We ran Boltzmann equation in r²SCAN+rVV10 on zinc-blende BeTe (temperature: 600) and found that its orientation-averaged phonon thermal conductivity at 600 K from r²SCAN Boltzmann transport calculations is 40.21 W m⁻¹ K⁻¹, its lattice contribution to the thermal conductivity along the least conducting axis at 600 K, calculated by solving the BTE with the r²SCAN functional is 40.21 W m⁻¹ K⁻¹, its max/min LTC anisotropy at 600 K (DFT-r2SCAN + BTE) is 1.00, its mean relative phonon linewidth at 600 K (BTE, r2SCAN) is 0.70 % and its wave-like tunneling fraction of the lattice thermal conductivity at 600 K from the Boltzmann transport equation with r2SCAN is 0.33 %.

When Pd3Ag8 [C2/m] is calculated with Meep, on r²SCAN, the wire-grid polarization extinction ratio (PER) at 365 nm is 18.8 dB and the WGP transmittance T at λ = 365 nm is 63 %.

We ran r²SCAN with the coupling to phonons on Ta5Ge3 [I4/mcm] and found that its γ (r2SCAN) is 10.31 mJ/(mol K²).

When InHg3Li6 [P2_1/m] is calculated with r2SCAN, the transport spin polarization (negative if minority spins dominate) is 0.00 %, the min. plasma freq. over all directions is 4.14 eV, the intraband plasma frequency maximised over crystal directions is 5.38 eV, the bulk resistivity times mean free path, ρ0λ is 16.9 10⁻¹⁶ Ω m², the resistivity–mean free path product along the most favorable axis is 13.9 10⁻¹⁶ Ω m² and the resistivity times electron mean free path along the axis where the product is largest is 21.8 10⁻¹⁶ Ω m².